Calculated properties

We ran HSE06 on r2SCAN geometries on the recoil ejection of HfCl3 from the surface of clean amorphous HfO$_{2}$ after replacing O with 2 Cl at 5.0 nm⁻² (kick along the outward normal to the group HfCl3 as a whole, which has 1 Hf-O and 2 Hf-Cl bonds to the surface and whose Hf lies 1.94 Å below the highest atom, 1.19 nm² cell at 0 K) (remark: not checked against measurements; a learned potential made the glass) and found that its unrelaxed removal energy of neutral HfCl$_{3}$ (all atoms fixed) is 6.68 eV.